AlCl* → Al* + Cl* on Al3Sc(111) (Al/Sc termination) / harmonic transition-state theory on RPBE//rev-vdW-DF2 / log10 of the forward rate constant in s⁻¹ (200 °C) 7.3 / log10 of the forward rate constant in s⁻¹ (300 °C) 8.2 / log10 of the forward rate constant in s⁻¹ (400 °C) 8.9 / log10 of the backward rate constant in s⁻¹ (300 °C, per site at unit coverages) 10.6 / log10 of the reaction probability per collision from the gas (300 °C) 0.0
amorphous indium-gallium oxide (1:2 In:Ga), O atom (bonded to 2 In and 1 Ga; 2.96 Å from the defect) at an O vacancy (charge 0; the missing O was bonded to 4 In; nearest metals In at 1.9 Å, In at 2.1 Å, In at 2.2 Å, Ga at 3.3 Å and In at 3.6 Å) / r²SCAN (remark: not checked against measurements; a learned potential made the glass; with the core hole its sign may differ) / initial-state O 1s binding-energy shift (relative to its element's mean in the defect-free film) -0.37 eV / initial-state O 1s binding-energy shift (relative to the same atom without the defect) -0.38 eV
α-cristobalite SiO2(101) with 4.9 single silanols per nm², band of the antisymmetric deformation of CH3 bonded to O (6 modes per cell) at the reacting site after the step O-H* + Hf(OMe)4 → O-Hf(OMe)3* + MeOH, 1.6 nm² cell / r²SCAN+rVV10 (remark: such values missed their lab check in r2SCAN+rVV10; the product may have lower forms) / harmonic wavenumber of the band's lowest mode 1483 cm-1 / harmonic wavenumber of the band's highest mode 1491 cm-1
wurtzite GaN doped with 16.7% Er on the cation sites, stress-free, one quasi-random Ga40Er8N48 cell / HSE (remark: not checked against measurements) / lattice constant a 3.288 Å / lattice constant c 5.249 Å
amorphous InGaZnO4 of low density (5.24 g/cm³), O atom (of a hydroxyl; neighbours Ga at 1.88 Å (which has 4 O), In at 2.17 Å (5 O); H at 0.977 Å; 0.98 Å from the defect) at interstitial H (charge +1; as a hydroxyl; nearest metals Ga at 2.3 Å, Zn at 2.5 Å, In at 2.6 Å, Ga at 2.8 Å and Zn at 3.4 Å) / HSE06 on r²SCAN geometries (remark: such values missed their lab check; a learned potential made the glass; includes a lasting rearrangement of the glass) / quadrupole coupling C_Q of ¹⁷O 6.91 MHz / field-gradient asymmetry η 0.71
H_O in a-GaZnO (Ga:Zn = 1:2), charge +1, with H bonded to Ga at 1.58 Å, Zn at 2.12 Å, and 2.56 Å from the nearest O / r²SCAN (remark: a learned potential made the glass; this method's wavenumbers just missed their lab check) / highest harmonic wavenumber of H 1799 cm-1 / Bader charge of H -0.44 e
N vacancy near the interface of Si3N4 on polar Al0.25Ga0.75N surfaces, 3.7 Å into the amorphous Si3N4 from interface 2, the N face, (000-1), of Al0.25Ga0.75N against Si3N4, at a site bonded to 3 Si / HSE (remark: one site in one model; the carrier is trapped on other atoms nearby; this method missed its lab check) / isotropic N-14 hyperfine coupling of the atom with the most spin (charge state 0) 27.3 MHz
gas-phase reaction Si(CH3)3(OCH3) + C6H5OH → Si(CH3)3(OC6H5) + CH3OH, second reactant: a molecular model of a phenolic hydroxyl; surface modeled: an oxidised carbon mask, or a resist / PW6B95-D3(BJ)//ωB97X-D3(BJ) (remark: not checked against measurements) / activation enthalpy at 298 K (from separated reactants, singlet path) 113.9 kJ/mol